Computed values

Crystal  Space group  System  Functional  Remark  Substitutional energy [eV]
geikielite (MgO3Ti)  R-3  Sr at the Mg position, 1/14 substitution  r2SCAN+SOC  -  0.69
ZrNbSe2Te2  P2/m  Sb substituting for Te, 1 in 8  MACE-MPA-0 (machine-learned potential)  doubtful: it includes the strain energy of another functional's geometry  1.08
Al2AuBaGe  I4mm  Sb at the Ge position, 1/5 substitution  PET-OMat-S (machine-learned potential)  -  -0.06
Pd5Zn6  C2/m  Pt substituting for Pd (site 3 of 3), 1 in 15  r2SCAN  -  -0.12
O6SbSr2Tl  R-3  Pb at the Tl position, 1/4 substitution  LDA  doubtful: it includes the strain energy of another functional's geometry  -0.51
Ga4In4SSe7  Cm  Cd at the Ga position (site 1 of 4), 1/8 substitution  r2SCAN  doubtful: it includes the strain energy of another functional's geometry  0.84
SiTeV  P4/nmm  Se at the Te position, 1/8 substitution  r2SCAN+D3(BJ)  -  -0.52
CoGeMn  P6_3/mmc  Mo at the Co position, 1/12 substitution  SevenNet-0 (machine-learned potential)  -  0.54
AlPtRh2  I-4m2  Ge at the Al position, 1/8 substitution  BEEF-vdW  doubtful: it includes the strain energy of another functional's geometry  1.31
AgCu2Sb2Sr  P-3m1  Ga at the Sb position, 1/8 substitution  r2SCAN+SOC  -  0.62
Hf2ZnSi  P-1  Ni substituting for Si, 1 in 8  r2SCAN  -  1.68
ordered Cd0.75Zn0.25Te  Pm  Hg at the Cd position (site 1 of 3), 1/12 substitution  r2SCAN  -  0.77
L11 CuPt  R-3m  Li at the Pt position, 1/16 substitution  r2SCAN  -  -0.07
Ti4TaN4  I4/m  Hf substituting for Ti, 1 in 16  r2SCAN+D3(BJ)-ATM  -  0.39
monoclinic O2Zr  -  Zn at the Zr position, 1/8 substitution  MACE-MPA-0+D3(BJ) (machine-learned potential)  -  9.74
NiPt9Sc2  P4/mmm  Ta at the Sc position, 1/4 substitution  PBEsol  doubtful  0.83
ordered Sn0.125Ge0.125Si0.75  Pmm2  P at the Ge position, 1/4 substitution  r2SCAN  doubtful  0.30
D022 TaPd3  I4/mmm  Y substituting for Pd (site 2 of 2), 1 in 27  PBEsol  -  1.90
Na4CoO4  P-1  N substituting for O (site 4 of 4), 1 in 16  PBEsol  not the ground state; doubtful: two programs disagree under PBEsol  3.87
Pd3Ta2  I4/mmm  Nb at the Ta position, 1/10 substitution  PET-OMat-S (machine-learned potential)  -  0.02
Bi2Sb4Se3Te6  P3m1  Pb at the Bi position (next to 6 Te), 1/6 substitution  r2SCAN+D3(BJ)  -  0.03
InNb3  Pm-3n  Sc at the Nb position, 1/24 substitution  r2SCAN  -  -0.37
ordered Ga0.625Al0.375As  R3m  Be at the Al position (site 2 of 3), 1/9 substitution  TM  doubtful: it includes the strain energy of another functional's geometry  1.05
benitoite-type BaO9Si4  -  Zn at the Si position (6-fold site), 1/8 substitution  HSE06  doubtful: it includes the strain energy of another functional's geometry  9.57
fergusonite LaNbO4  C2/c  Y at the La position, 1/4 substitution  HSE06  doubtful: it includes the strain energy of another functional's geometry  0.01
wurtzite-stannite Cu2GeS4Zn  Pmn2_1  P at the S position (site 1 of 3), 1/16 substitution  PBEsol  -  1.18
IrAl3  Pnma  Ge substituting for Al (site 1 of 2), 1 in 24  PBEsol  -  0.71
MoNbSe6W  Cm  N at the Se position (site 3 of 6), 1/18 substitution  HSE06+D3(BJ)  doubtful: it includes the strain energy of another functional's geometry  1.71
C2CuSbSc4  P-6m2  As at the Sb position, 1/4 substitution  PBEsol  -  -0.14
Co4InSe8  F-43m  Sn substituting for In, 1 in 4  PET-OMAD-S (machine-learned potential)  -  0.32
alpha-SnO  P4/nmm  Y substituting for Sn, 1 in 16  rVV10  -  -3.00
CsHO7S2  P-1  N at the O position (site 7 of 7), 1/28 substitution  r2SCAN+rVV10  -  3.92